Compound & Symmetry & Method & Enthalpy of formation [eV atom⁻¹] \\
\hline
rhombohedral ordered Ga0.8Al0.2As & R3m & DFT (PBE) & -0.38 \\